La4Pd2Zn2BC in #139, uniaxial strain ε = +1.2% along [100] by PET-MAD-S 1.6 (machine-learned potential) => strain energy Es 0.480 meV atom⁻¹, stress along the uniaxial loading direction (positive for tension) 0.503 GPa
CdHgSe2 in #8, biaxial ε∥ = +1.5%, (001) plane by PBEsol+D3 => strain energy Es 1.617 meV atom⁻¹, direction-averaged in-plane stress σip (positive for tension) 0.570 GPa
Ga2SeS in #160, biaxial ε∥ = +2%, (0001) plane by PET-OMAD-S+D3(BJ) (machine-learned potential) => strain energy Es 6.568 meV atom⁻¹, direction-averaged in-plane stress σip (positive for tension) 2.368 GPa
RuCo2NiSi8 in P4/mmm, +2% biaxial strain in the (001) plane by GFN1-xTB (tight binding) => strain energy Es 1.727 meV atom⁻¹, direction-averaged in-plane stress σip (positive for tension) 0.907 GPa